DFT results

SrFe2Se4 in I4/m (+1.6% biaxial strain in the (001) plane) was studied in r²SCAN (remark: doubtful), where its energy difference ΔE with respect to the unstrained lattice equals 2.230 meV per atom and its average in-plane stress (σxx + σyy)/2 (tensile > 0) equals 0.953 GPa.
BiTiZr in P4/nmm was studied in PET-OMat-S (machine-learned potential), where its mean atomic volume equals 23.1 A^3/atom.